DFT results

crystal	system	method	result
(2×2)-O/Ru(0001) (0.25 ML, hcp hollow)	surface O atom (bonded to 3 Ru, and to Ta of the adsorbate; 0.1 Å above the adsorbate-free surface's top heavy atom) beside intact adsorbed TaCl5, coverage 0.99 × 10¹⁴ cm⁻²	r²SCAN+rVV10	shortest bond length O-Ru 2.05 Å; longest bond length O-Ru 2.09 Å; bond length O-Ta (to the adsorbate) 2.01 Å
bare RuO2(110)	surface O atom (bonded to 3 Ru; 3.2 Å below the surface's top heavy atom; one of 6 alike)	r²SCAN+rVV10	shortest bond length O-Ru 1.85 Å; longest bond length O-Ru 1.99 Å